Computed values

With GGA-PBE, we obtain for HgSiBi<sub>2</sub> (space group P3m1, trigonal) (at 6 GPa) a DOS near E<sub>F</sub> (about ±0.2 eV) of 0.473 states/eV per atom and a Fermi velocity averaged over the Fermi surface of 5.303 10⁵ m/s.

With SCAN, we obtain for TiNb2N3 (space group I4/mmm) a DOS near E<sub>F</sub> (about ±0.2 eV) of 0.452 states/eV per atom.

With GGA-PBEsol, we obtain for L21 FeCo<sub>2</sub>In (uniaxially strained by +2% along [111], zero transverse strain) (remark: doubtful) a DOS near E<sub>F</sub> (about ±0.2 eV) of 0.352 states/eV per atom and a spin polarisation near the Fermi level of 19.75 %.

Calculations on WGeSi (space group Cm, monoclinic) (-1.2% [100] uniaxial strain) with GGA-PBE yield a DOS near E<sub>F</sub> (about ±0.2 eV) of 0.142 states/eV per atom.

Calculations on B2 RuAl (biaxially strained by -2% in the (001) plane) with GGA-PBEsol yield a DOS near E<sub>F</sub> (about ±0.2 eV) of 0.760 states/eV per atom, a Fermi velocity averaged over the Fermi surface of 5.709 10⁵ m/s, a total energy per atom referenced to zero strain of 11.48 meV per atom and an average in-plane stress (tensile positive) of -7.103 GPa.

Calculations on body-centered cubic Ti with rev-vdW-DF2 yield a DOS near E<sub>F</sub> (about ±0.2 eV) of 2.201 states/eV per atom and a Fermi velocity averaged over the Fermi surface of 3.080 10⁵ m/s.

Calculations on a 2D form of WNbTe4 with GGA-PBE yield a DOS near E<sub>F</sub> (about ±0.2 eV) of 0.636 states/eV per atom.

Calculations on Sn<sub>2</sub>CGe (space group Pmn2<sub>1</sub>, orthorhombic) with PBE+D3 yield a DOS near E<sub>F</sub> (about ±0.2 eV) of 0.083 states/eV per atom.

With GGA-PBE, we obtain for Ta<sub>2</sub>Nb<sub>2</sub>CN<sub>3</sub> (space group Cm, monoclinic) (-1.5% [100] uniaxial strain) a DOS near E<sub>F</sub> (about ±0.2 eV) of 0.336 states/eV per atom, a total energy per atom referenced to zero strain of 2.505 meV per atom and a uniaxial normal stress (compression negative) of -4.679 GPa.

With WC, we obtain for ordered Ta<sub>0.5</sub>Nb<sub>0.5</sub>SSe (space group P-6m2, hexagonal) a DOS near E<sub>F</sub> (about ±0.2 eV) of 0.855 states/eV per atom.

With GGA-PBE, we obtain for CdSnSSe (space group P4/mmm, tetragonal) a DOS near E<sub>F</sub> (about ±0.2 eV) of 0.183 states/eV per atom, a Fermi velocity averaged over the Fermi surface of 7.132 10⁵ m/s, an arithmetic mean of the Voigt and Reuss shear moduli of 26.62 GPa, a VRH-averaged elastic modulus E of 69.06 GPa, an elastic stiffness c11 of 85.77 GPa and an elastic stiffness c12 of 53.14 GPa.

Calculations on BaPbNb<sub>2</sub>O<sub>6</sub> (space group P4/mmm, tetragonal) with GGA-PBE yield a DOS near E<sub>F</sub> (about ±0.2 eV) of 0.297 states/eV per atom, an arithmetic mean of the Voigt and Reuss shear moduli of 63.24 GPa, a VRH-averaged elastic modulus E of 169.1 GPa, an elastic stiffness c11 of 255.3 GPa, an elastic stiffness c12 of 152.8 GPa and an elastic stiffness c13 of 111.2 GPa.

With GGA-PBE, we obtain for CoPt<sub>2</sub>Ni (space group Cmmm, orthorhombic) (biaxially strained by -1% in the (010) plane) a DOS near E<sub>F</sub> (about ±0.2 eV) of 1.263 states/eV per atom, a Fermi velocity averaged over the Fermi surface of 3.004 10⁵ m/s, a spin polarisation near the Fermi level of -65.70 %, a maximum local spin moment of 1.928 μB, a total energy per atom referenced to zero strain of 2.338 meV per atom and an average in-plane stress (tensile positive) of -3.044 GPa.

With PBE+D3(BJ), we obtain for NiPS<sub>3</sub> (space group C2/m, monoclinic) (+2.4% [010] uniaxial strain) (remark: not the ground state; doubtful: the average over energy may be far from the value at the Fermi level itself, and can even change the other way) a DOS near E<sub>F</sub> (about ±0.2 eV) of 0.292 states/eV per atom.

Calculations on ordered Sn<sub>0.5</sub>Si<sub>0.125</sub>Ge<sub>0.375</sub> (space group P3m1, trigonal) (ε<sub>biax</sub> = +3% in the (0001) plane, all other strains zero) with LDA yield a DOS near E<sub>F</sub> (about ±0.2 eV) of 0.087 states/eV per atom, a total energy per atom referenced to zero strain of 19.41 meV per atom and an average in-plane stress (tensile positive) of 3.589 GPa.

Calculations on L12 PtAu3 (space group Pm-3m) (-1% uniaxial strain along [111]) with GGA-PBEsol (remark: doubtful: the k-mesh, or the interpolation on it, may be too coarse) yield a DOS near E<sub>F</sub> (about ±0.2 eV) of 0.458 states/eV per atom and a Fermi velocity averaged over the Fermi surface of 6.864 10⁵ m/s.

With GGA-PBEsol, we obtain for delta-TiCu (space group P4/mmm) (+3.6% uniaxial strain along [100], other dimensions held) a DOS near E<sub>F</sub> (about ±0.2 eV) of 1.291 states/eV per atom, a Fermi velocity averaged over the Fermi surface of 3.713 10⁵ m/s, a total energy per atom referenced to zero strain of 6.881 meV per atom and a uniaxial normal stress (compression negative) of 4.493 GPa.

With GGA-PBE, we obtain for CSi<sub>9</sub> (space group Imm2, orthorhombic) a DOS near E<sub>F</sub> (about ±0.2 eV) of 0.035 states/eV per atom.

Calculations on monoclinic NbTe2 (space group C2/m) (+1.6% biaxial strain in the (001) plane) with PBE+D3(BJ) yield a DOS near E<sub>F</sub> (about ±0.2 eV) of 0.414 states/eV per atom, a total energy per atom referenced to zero strain of 4.153 meV per atom and an average in-plane stress (tensile positive) of 1.881 GPa.

With GGA-PBEsol, we obtain for RhAuPb4 (space group I422) (+1.6% uniaxial strain along [110]) a DOS near E<sub>F</sub> (about ±0.2 eV) of 0.520 states/eV per atom, a total energy per atom referenced to zero strain of 1.057 meV per atom and a uniaxial normal stress (compression negative) of 0.932 GPa.

With GGA-PBEsol, we obtain for NiAg<sub>2</sub>Al<sub>5</sub> (space group Pmm2, orthorhombic) a DOS near E<sub>F</sub> (about ±0.2 eV) of 0.360 states/eV per atom.

With PBE+D3(BJ), we obtain for LiCu<sub>4</sub>PSb<sub>2</sub> (space group P4/mmm, tetragonal) (with the lattice vectors of LiCu<sub>4</sub>PAs<sub>2</sub>) (remark: doubtful) a DOS near E<sub>F</sub> (about ±0.2 eV) of 0.375 states/eV per atom.

With r²SCAN, we obtain for Li<sub>3</sub>Ag<sub>3</sub>PAs (space group P3m1, trigonal) (at 20 GPa) a DOS near E<sub>F</sub> (about ±0.2 eV) of 0.067 states/eV per atom.

Calculations on GaB3N3Sb (space group Pmm2) with optB88-vdW yield a DOS near E<sub>F</sub> (about ±0.2 eV) of 0.131 states/eV per atom.

Calculations on Mo (space group Im-3m) with r²SCAN yield a DOS near E<sub>F</sub> (about ±0.2 eV) of 0.570 states/eV per atom and a Fermi velocity averaged over the Fermi surface of 8.311 10⁵ m/s.

Calculations on a two-dimensional (2D) nanosheet of ordered MoSe<sub>0.5</sub>Te<sub>1.5</sub> (+0.75% equibiaxial in-plane strain) with LDA yield a DOS near E<sub>F</sub> (about ±0.2 eV) of 0.294 states/eV per atom, a total energy per atom referenced to zero strain of 1.351 meV per atom and an average in-plane stress (tensile positive) of 1.545 N/m.

With SCAN, we obtain for Ti2CuAl (space group Cmmm) a DOS near E<sub>F</sub> (about ±0.2 eV) of 0.915 states/eV per atom and a Fermi velocity averaged over the Fermi surface of 3.202 10⁵ m/s.

Calculations on TiSi (space group Fm-3m) with GGA-PBEsol yield a DOS near E<sub>F</sub> (about ±0.2 eV) of 0.301 states/eV per atom, a Fermi velocity averaged over the Fermi surface of 3.488 10⁵ m/s and a total energy with respect to the Pnma structure of 365.1 meV per atom.

Calculations on SnCuO<sub>2</sub> (space group P4/nmm, tetragonal) with rev-vdW-DF2 yield a DOS near E<sub>F</sub> (about ±0.2 eV) of 0.321 states/eV per atom.

With PBE+D3(BJ), we obtain for AlGaSe<sub>2</sub>Te (space group R3m, rhombohedral) a DOS near E<sub>F</sub> (about ±0.2 eV) of 0.252 states/eV per atom.

Calculations on a 2D form of In2SSeTe with GGA-PBE yield a DOS near E<sub>F</sub> (about ±0.2 eV) of 0.243 states/eV per atom.

Calculations on Co<sub>2</sub>NiSi<sub>6</sub> (space group I4/mmm, tetragonal) (-2% [110] uniaxial strain) with AM05 yield a DOS near E<sub>F</sub> (about ±0.2 eV) of 0.254 states/eV per atom.